How well do first-principles methods describe Bi6SnTe10 (R-3m)?

Formation energy
- calculated, r2SCAN+rVV10: -0.273 eV/atom
- experiment: -338.6 kJ/mol, or -0.2064 eV/atom (formation enthalpy, 298 K, EMF)